Computed values

PBEsol gives aluminium phosphide (P4_2/mnm, tetragonal) a frequency of the lowest Γ-point optical mode (negative values denote imaginary frequencies) of 42.32 cm^-1, a direction-averaged lattice contribution to the thermal conductivity at room temperature of 37.53 W/(m·K), a phonon thermal conductivity perpendicular to the c-axis at room temperature of 32.38 W/(m·K), a lattice contribution to the c-axis thermal conductivity at room temperature of 47.86 W/(m·K) and a mean κ_lat of the monoisotopic crystal at room temperature of 37.53 W/(m·K). When AlP (sphalerite, F-43m) is measured, the thermal conductivity is 92 W/(m K) (300 K). When AlP (zincblende, F-43m) is measured, the thermal conductivity is 90 W/(m K) (298 K). PBEsol gives niobium gallium carbide MAX phase (+1.2% biaxial strain parallel to (11-20)) a frequency of the lowest Γ-point optical mode (negative values denote imaginary frequencies) of 79.54 cm^-1.